Q: What does LDA give for monoclinic Ge6Si5C (Pm, no. 6)?
A: The density of states within about 0.4 eV of the Fermi energy is 0.072 states/eV per atom.

Q: What does PBEsol give for Mn_{Rh}^× in cubic ZrMnRh2 (Fm-3m, no. 225) (32-atom cell, μi = μi(pure element))?
A: The defect formation energy is 1.6 eV.

Task: estimate the r2SCAN result for trigonal Ti2AgAl3 (P3m1, no. 156).
Answer: ΔHf -0.1 eV per atom

Task: estimate the PBEsol result for O_{N} in tetragonal Ba2RhBiN (P4/mmm, no. 123) (1/6 substitution).
Answer: ΔE_sub -2.4 eV

Q: What does r2SCAN give for Ti_{Sc} (site 2 of 3) in monoclinic Sc5Ir6Sn (C2/m, no. 12) (1/10 substitution)?
A: The a-axis length is 8.092 Å, the unit-cell parameter b is 13.22 Å, the lattice constant c is 4.410 Å, the doped-site bond distance d_avg, averaged over the 14 nearest neighbours is 2.933 Å and the lattice volume change on a per-atom basis is -0.717 %.

Q: What does HSEsol give for Ta_{Hf} (next to 2 S, 1 Se and 3 Te) in monoclinic Hf3S2SeTe3 (Cm, no. 8) (1/9 substitution)?
A: The density of states within about 0.4 eV of the Fermi energy is 0.214 states/eV per atom.

Task: estimate the r²SCAN+SOC result for orthorhombic La3Pd (Pnma, no. 62).
Answer: atomic volume 32 Å³/atom

Q: What does SevenNet-l3i5 (machine-learned potential) give for Ni_{Pt} in rhombohedral PtPd2Ge4 (R-3m, no. 166) (1/4 substitution)?
A: The ΔE_sub is 0.5 eV.

Task: estimate the LDA result for V_{S}^× (site 4 of 4) in monoclinic ordered Sn0.5Ge0.5S0.5Se0.5 (Pm, no. 6) (simulation box of 32 atoms).
Answer: calculated ε(lowest unoccupied) − ε(highest occupied) 0.147 eV

Task: estimate the HSE06 result for Zn_{i}^× in monoclinic Zn6SSe2Te3 (Cm, no. 8) (24-atom cell, μi = μi(pure element)).
Answer: defect formation energy 2.3 eV

Q: What does MACE-MPA-0 (machine-learned potential) give for monoclinic V3Se3S (Cm, no. 8) (remark: doubtful: it relaxed to a cell whose proportions differ from the given one's by over 8%)?
A: The ΔHf is -0.8 eV per atom.

Q: What does PBEsol give for a rhombohedral KInSbH(11-20) slab (R3m, no. 160) (6.8 Å thick)?
A: The VBM depth below vacuum is 3.9 eV.

Task: estimate the r²SCAN+rVV10 result for a trigonal SrNi2F6(11-20) slab (P-31m, no. 162) (7.8 Å thick).
Answer: magnetic moment 0.4 Bohr magnetons per atom

Task: estimate the r²SCAN+rVV10 result for hexagonal YTlSeTe (P-6m2, no. 187) (remark: doubtful).
Answer: conduction-band effective mass 0.41 m0

Q: What does rVV10 give for monoclinic As4SeS3Br4 (Cm, no. 8) (remark: doubtful: the cell and its end members may not have kept one structure)?
A: The excess enthalpy over a mechanical mixture of P21/m AsSBr and P21/m AsSeBr is 1.059 meV per atom.

Q: What does r2SCAN give for a tetragonal ZrRhCuSi2(100) slab (I-4m2, no. 119) (7.5 Å thick)?
A: The surface energy per unit area is 2.2 J/m².

Q: What does HSE06 give for monoclinic ordered FrBr0.4I0.6 (C2/m, no. 12)?
A: The atomic volume is 59 Å³/atom.

Task: estimate the HSE06 result for Te_{As} in a sheet of AsP3 (1/12 substitution) (remark: doubtful).
Answer: VBM depth below vacuum 5.5 eV

Q: What does r2SCAN give for Ta_{Sc} in tetragonal LaSc2Ga2 (I4/mmm, no. 139) (1/10 substitution)?
A: The a-axis length is 4.407 Å, the lattice constant c is 12.28 Å, the doped-site bond distance d_avg, averaged over the 8 nearest neighbours is 2.902 Å and the lattice volume change on a per-atom basis is -1.517 %.

Q: What does HSE06+D3(BJ) give for monoclinic In2SSeTe (Cm, no. 8) (remark: doubtful: it includes the strain energy of another functional's geometry)?
A: The ΔHf is -0.5 eV per atom.

Task: estimate the N12 result for a neutral Si vacancy in BaSrSi (F-43m) (24-atom cell, from the pure elements) (remark: doubtful: it includes the strain energy of another functional's geometry).
Answer: defect formation energy 0.1 eV

Q: What does r2SCAN give for an orthorhombic HfTi2Sb(001) slab (Cmcm, no. 63) (3.9 Å thick)?
A: The mean NN distance is 2.787 Å, the geometric slab thickness excluding atomic radii is 2.988 Å and the minimum atomic pair distance r_min is 2.669 Å.

Task: estimate the r²SCAN+D3(BJ)-ATM result for a neutral Ti vacancy (8-fold site) in Ti3Bi (C2) (32-atom cell, Ti-rich) (remark: doubtful: it includes the strain energy of another functional's geometry).
Answer: defect formation energy 1.2 eV

Q: What does r²SCAN+D3(BJ) give for a tetragonal IrPd2Zn5(100) slab (I4/mmm, no. 139) (7.8 Å thick) (remark: doubtful)?
A: The density of states within about 0.2 eV of the Fermi energy is 0.416 states/eV per atom.